With r2SCAN+rVV10, we obtain for Rb$_{2}$I$_{3}$Br$_{3}$ (Pmn2$_{1}$) an E$_{f}$ of -1.05 eV atom⁻¹.
Calculations on Ni$_{4}$BeAs (P$\bar{6}$) with DFT-r2SCAN yield an E$_{f}$ of -0.22 eV atom⁻¹.
Calculations on Cs$_{2}$Li$_{2}$Ge (P$\bar{3}$m1) with DFT-r2SCAN yield an E$_{f}$ of -0.15 eV atom⁻¹.
With DFT-r2SCAN, we obtain for YbY$_{2}$O$_{4}$Cl (P4/mmm) an E$_{f}$ of -3.40 eV atom⁻¹.
With r2SCAN+rVV10, we obtain for H$_{3}$AsO$_{4}$ (P1) (nonmagnetic calculation) an E$_{f}$ of -1.15 eV atom⁻¹. In experiments on H3AsO4 (phase not stated), the formation enthalpy is -906.3 kJ/mol (298 K).
Calculations on MnRhIr (Pnma) with DFT-r2SCAN yield an E$_{f}$ of -0.29 eV atom⁻¹.
Calculations on KFeAlH$_{6}$ (F$\bar{4}$3m) (nonmagnetic calculation) with DFT-PBE yield an E$_{f}$ of 0.16 eV atom⁻¹.
With HSEsol, we obtain for Ag$_{4}$ZrS$_{4}$ (I$\bar{4}$2m) an E$_{f}$ of -0.64 eV atom⁻¹.
With DFT-PBE, we obtain for UNCl (P4/nmm) an E$_{f}$ of -1.60 eV atom⁻¹.
With DFT-r2SCAN, we obtain for Sc$_{3}$AlC$_{4}$ (Immm) an E$_{f}$ of -0.57 eV atom⁻¹.
With DFT-r2SCAN, we obtain for La$_{9}$Ni$_{2}$Sb$_{8}$ (P31m) an E$_{f}$ of -1.24 eV atom⁻¹.
With DFT-r2SCAN, we obtain for Mo$_{7}$O(P$_{2}$O$_{7}$)$_{6}$ (Cm) an E$_{f}$ of -2.19 eV atom⁻¹.
Calculations on Pb$_{5}$Ta$_{2}$O$_{8}$I$_{4}$ (P1) with DFT-r2SCAN yield an E$_{f}$ of -1.79 eV atom⁻¹.
Calculations on Cu2NiF6 (P21/c) with r2SCANh yield an E$_{f}$ of -2.13 eV atom⁻¹.
Calculations on YOs$_{2}$C$_{2}$ (P$\bar{3}$m1) with DFT-r2SCAN yield an E$_{f}$ of 0.05 eV atom⁻¹.
Calculations on BaMn$_{2}$Ni$_{2}$As$_{3}$ (P$\bar{4}$m2) with DFT-r2SCAN yield an E$_{f}$ of -0.60 eV atom⁻¹.
With DFT-PBE, we obtain for CsNbF6 (P63mc) an E$_{f}$ of -3.16 eV atom⁻¹.
Calculations on Fe$_{2}$CrBr$_{6}$ (Pnnm) with r2SCAN+U+rVV10 yield an E$_{f}$ of -0.82 eV atom⁻¹.
With DFT-r2SCAN, we obtain for ZrCoGe (Pnma) an E$_{f}$ of -0.68 eV atom⁻¹.
Calculations on Sr$_{3}$BeO$_{4}$ (P$\bar{4}$3m) with r2SCAN+rVV10 yield an E$_{f}$ of -2.56 eV atom⁻¹.
Calculations on SrLu$_{2}$HfO$_{6}$ (R3) with DFT-r2SCAN yield an E$_{f}$ of -3.70 eV atom⁻¹.
Calculations on BaSi$_{2}$O$_{2}$N$_{2}$ (Cmc2$_{1}$) with DFT-PBE yield an E$_{f}$ of -2.03 eV atom⁻¹.
Calculations on GdInI (P-3m1) with r2SCAN+rVV10 yield an E$_{f}$ of -1.03 eV atom⁻¹.
With DFT-PBE, we obtain for Cs3W2Cl9 (R3m) an E$_{f}$ of -1.40 eV atom⁻¹. Measurements on Cs3W2Cl9 (phase not stated) find a formation enthalpy of -2507 kJ/mol (298 K, combustion and solution calorimetry).
With DFT-r2SCAN, we obtain for Na2PuF6 (P321) an E$_{f}$ of -3.53 eV atom⁻¹.
Calculations on K2Mo2Br5Cl3 (C2) with rev-vdW-DF2 yield an E$_{f}$ of -1.13 eV atom⁻¹.
With DFT-r2SCAN, we obtain for majindeite (Mg$_{2}$Mo$_{3}$O$_{8}$) an E$_{f}$ of -2.43 eV atom⁻¹.
Calculations on CuS$_{2}$Cl$_{6}$ (P$\bar{1}$) with r2SCAN+rVV10 yield an E$_{f}$ of -0.45 eV atom⁻¹.
With DFT-r2SCAN, we obtain for Sc$_{3}$CoAl$_{3}$Si$_{2}$ (P$\bar{6}$2m) an E$_{f}$ of -0.74 eV atom⁻¹.
Calculations on KNbF$_{5}$ (C2/c) with DFT-r2SCAN yield an E$_{f}$ of -3.25 eV atom⁻¹.
Calculations on (H$_{3}$O)Cs$_{3}$(SO$_{4}$)$_{2}$·H$_{2}$O (P1) with DFT-r2SCAN yield an E$_{f}$ of -1.60 eV atom⁻¹.
Calculations on Nb$_{5}$Be$_{2}$Si (I4/mcm) with DFT-r2SCAN yield an E$_{f}$ of -0.37 eV atom⁻¹.